Computed values

MVS run on W5Ge4Si6 (I4mm, No. 107) finished: N(E) within ~0.4 eV of EF = 0.127 states/eV per atom
GGA-PBEsol run on Mg2Ga5 (I4/mmm, No. 139), neutral point defect V(Mg), 28-atom cell finished: N(E) within ~0.4 eV of EF = 0.308 states/eV per atom
r²SCAN run on MnFeGa2 (P4/mmm, No. 123) finished: N(E) within ~0.4 eV of EF = 0.469 states/eV per atom, spin polarisation near the Fermi level = -9.98 %, maximum local spin moment = 3.388 μB
MS1 run on YAg5 (F-43m, No. 216), neutral point defect V(Y), 24-atom cell finished: N(E) within ~0.4 eV of EF = 0.460 states/eV per atom
HSE run on La2Ga2Sn (P4/mbm, No. 127) finished: N(E) within ~0.4 eV of EF = 0.417 states/eV per atom
r²SCAN run on NbRh (P4/mmm, No. 123), point defect Mn(Rh), 1 in 16 finished: N(E) within ~0.4 eV of EF = 0.810 states/eV per atom, spin polarisation near the Fermi level = -1.69 %, maximum local spin moment = 3.785 μB
r²SCAN run on La2RhPt3Si4 (C222), Sc substituting for La, 1 in 6 finished: N(E) within ~0.4 eV of EF = 0.480 states/eV per atom
r2SCAN+D3(BJ)-ATM run on MgZr3N (Pmmm), neutral Zr-on-Mg antisite, 30-atom cell finished: N(E) within ~0.4 eV of EF = 0.661 states/eV per atom
r2SCAN+SOC run on Ti2GaN MAX phase, point defect Cd(Ga), 1 in 8 finished: N(E) within ~0.4 eV of EF = 0.423 states/eV per atom
OFR2 run on Ca3Au2AgIn3 (P31m, No. 157), neutral point defect V(Au), 27-atom cell finished: N(E) within ~0.4 eV of EF = 0.532 states/eV per atom
GGA-PBEsol run on ScCoZn (P31m, No. 157), point defect Pt(Co) (next to 6 Sc and 3 Zn), 1 in 9 finished: N(E) within ~0.4 eV of EF = 0.750 states/eV per atom
HISS run on SrZn3Ga (I4mm), neutral Zn vacancy (5-fold site), 25-atom cell finished: N(E) within ~0.4 eV of EF = 0.363 states/eV per atom